First-principles data

Task: estimate the a photodiode's simulation (drift-diffusion, with HSE06's gap and carriers and r2SCAN's spectrum) result for Bi<sub>3</sub>YO<sub>6</sub> in R-3.
Answer: bandwidth-efficiency product 0.00 GHz and quantum efficiency at 850 nm 0.00 %